Calculations on a surface Ru atom (bonded to O and 9 Ru, and to 2 C and W of the adsorbate; 0.9 Å below the adsorbate-free surface's top heavy atom; one of 3 alike) beside intact adsorbed W(CO)6 on (0001) face of ruthenium with 25% of its hcp hollows filled by oxygen in a 2×2 superstructure (0.99 nm⁻² coverage) with r²SCAN on r²SCAN+rVV10 geometries (remark: at best metastable, as a reacted form is lower) yield an atoms-in-molecules (AIM) charge on Ru in the ground state of 0.33 e and a Bader charge of Ru with the core hole (hole charge included) of 0.01 e.